First-principles data

With PET-MAD-S 1.6 (machine-learned potential), we obtain for CsRbTe [P4/nmm] a mean atomic volume of 55.5 A^3/atom.

With PBEsol, we obtain for CsKAuSb [No. 40] a formation energy per atom of -0.47 eV/atom.